Calculated properties

Crystal & Space group & System & experiment & Functional & Result \\
\hline
CuGa$_2$Al$_2$ & I4/mmm, tetragonal & spin-orbit: if heavy & - & isotropic Eliashberg theory in r2SCAN & superconducting temperature by isotropic Eliashberg theory 1.3 K \\
RuBe$_4$Al & F-43m, cubic & start: r²SCAN & - & G0W0@r2SCAN & lifetime of electrons at 2 eV by G0W0 13.5 fs; inelastic mean free path of electrons at 2 eV by G0W0 4.7 nm; lifetime of holes at 2 eV by G0W0 3.1 fs; inelastic mean free path of holes at 2 eV by G0W0 0.9 nm; inelastic mean free path of electrons at 5 eV by G0W0 1.7 nm \\
TaVW$_5$Re & R3m, rhombohedral & - & - & DFT (r2SCAN) & density 17.77 g/cm³; cohesive energy 7.62 eV/atom; states at Fermi level 0.316 per eV per atom \\
GeNS & Pbcn, orthorhombic & - & - & DFT (r2SCAN) & energy of formation -0.1 eV/atom \\
Ba$_3$Ga$_2$Ge$_4$ & Cmcm, orthorhombic & - & - & DFT (r2SCAN) & shear modulus 36 GPa; Young's modulus 85 GPa \\
InAs7Se12 & Pmc21 & - & - & r2SCAN+rVV10 & density 5.19 g/cm³; energy above competing phases 52 meV/atom; cohesive energy 2.98 eV/atom \\
PbIn2O4 & Pnma & - & - & DFT (r2SCAN) & energy of formation -1.6 eV/atom \\
gallium mononitride & P3m1, trigonal & - & GaN (P63mc): formation enthalpy = -37.7 kcal/mol (N2 equilibrium pressure) & hybrid DFT (HSE06) & energy of formation -0.4 eV/atom \\